Relaxed structures from a DFT study of the reaction Ru(cymene)(chd)* → Ru(cymene)* + chd* on Ru(0001) precovered with 10.1 H per nm²

They can include metastable forms and reference structures, such as a clean host or a free molecule. Learned potentials proposed many of the starting structures, and made any amorphous part.

A slab (H16Ru100), relaxed in rev-vdW-DF2 with the first 50 atoms held:
116
Lattice="13.5531 0 0 -6.7765 11.7373 0 0 0 27.5" pbc="T T F"
Ru 0 1.565 6
Ru 2.711 1.565 6
Ru 5.421 1.565 6
Ru 8.132 1.565 6
Ru 10.842 1.565 6
Ru -1.355 3.912 6
Ru 1.355 3.912 6
Ru 4.066 3.912 6
Ru 6.777 3.912 6
Ru 9.487 3.912 6
Ru -2.711 6.26 6
Ru 0 6.26 6
Ru 2.711 6.26 6
Ru 5.421 6.26 6
Ru 8.132 6.26 6
Ru -4.066 8.607 6
Ru -1.355 8.607 6
Ru 1.355 8.607 6
Ru 4.066 8.607 6
Ru 6.776 8.607 6
Ru -5.421 10.955 6
Ru -2.711 10.955 6
Ru 0 10.955 6
Ru 2.711 10.955 6
Ru 5.421 10.955 6
Ru 1.355 0.782 8.138
Ru 4.066 0.782 8.138
Ru 6.777 0.782 8.138
Ru 9.487 0.782 8.138
Ru 12.198 0.782 8.138
Ru 0 3.13 8.138
Ru 2.711 3.13 8.138
Ru 5.421 3.13 8.138
Ru 8.132 3.13 8.138
Ru 10.843 3.13 8.138
Ru -1.355 5.477 8.138
Ru 1.355 5.477 8.138
Ru 4.066 5.477 8.138
Ru 6.777 5.477 8.138
Ru 9.487 5.477 8.138
Ru -2.711 7.825 8.138
Ru 0 7.825 8.138
Ru 2.711 7.825 8.138
Ru 5.421 7.825 8.138
Ru 8.132 7.825 8.138
Ru -4.066 10.172 8.138
Ru -1.355 10.172 8.138
Ru 1.355 10.172 8.138
Ru 4.066 10.172 8.138
Ru 6.777 10.172 8.138
Ru 0.004 1.568 10.248
Ru 10.841 1.564 10.249
Ru 1.357 3.911 10.243
Ru 2.709 6.26 10.246
Ru 2.714 1.562 10.252
Ru 5.427 1.561 10.257
Ru 8.131 1.561 10.259
Ru -1.35 3.914 10.25
Ru 4.064 3.907 10.256
Ru 6.776 3.906 10.261
Ru 9.488 3.91 10.257
Ru -2.705 6.257 10.258
Ru 0 6.262 10.259
Ru 5.421 6.261 10.26
Ru 8.134 6.256 10.26
Ru -4.062 8.608 10.259
Ru -1.353 8.611 10.254
Ru 1.353 8.614 10.26
Ru 4.061 8.609 10.26
Ru 6.775 8.611 10.256
Ru -5.422 10.958 10.256
Ru -2.705 10.955 10.256
Ru 0.001 10.955 10.267
Ru 2.705 10.955 10.262
Ru 5.418 10.954 10.258
Ru 4.109 0.76 12.337
Ru 6.778 0.773 12.319
Ru 9.49 0.78 12.313
Ru 2.69 7.812 12.334
Ru 0.016 7.855 12.339
Ru -1.348 10.171 12.316
Ru 1.347 10.175 12.322
Ru 1.373 0.773 12.398
Ru 12.175 0.788 12.359
Ru -0.007 3.119 12.388
Ru 2.728 3.134 12.398
Ru 5.434 3.1 12.368
Ru 8.138 3.091 12.369
Ru 10.843 3.101 12.358
Ru -1.348 5.489 12.402
Ru 1.386 5.502 12.359
Ru 4.047 5.483 12.358
Ru 6.784 5.473 12.397
Ru 9.49 5.475 12.397
Ru -2.688 7.845 12.361
Ru 5.408 7.819 12.401
Ru 8.135 7.823 12.395
Ru -4.036 10.175 12.363
Ru 4.035 10.192 12.372
Ru 6.778 10.172 12.396
H -0.008 1.57 13.412
H 2.743 1.556 13.405
H -1.354 3.896 13.413
H 1.363 3.922 13.398
H 4.05 3.9 13.421
H 6.782 3.852 13.417
H 9.494 3.858 13.412
H -2.685 6.279 13.421
H 0.029 6.295 13.406
H 5.39 6.261 13.421
H 8.133 6.257 13.438
H -4.018 8.637 13.419
H 4.004 8.622 13.407
H 6.764 8.612 13.428
H -5.399 10.965 13.422
H 5.378 10.98 13.415
